First-principles data

With PBEsol, we obtain for Li2NbBiO6 in R3 (+4.5% biaxial strain in the (0001) plane, other dimensions held) an electron effective mass of 0.64 m₀. Calculations on ordered WS1.5Te0.5 in P-3m1, trigonal (P3m1 order with 5% unlike pairs) with LDA yield an enthalpy of formation of -0.73 eV atom⁻¹. Calculations on MgHgSeTe in R3m with SevenNet-0 (machine-learned potential) yield an average volume per atom of 32.2 A^3/atom. Calculations on SnGe4SeTe4 in Cm, monoclinic (-3% biaxial strain in the (100) plane, other dimensions held) with r²SCAN+rVV10 (remark: doubtful: the gap is so narrow that the bands may be inverted) yield an electron effective mass of 0.15 m₀.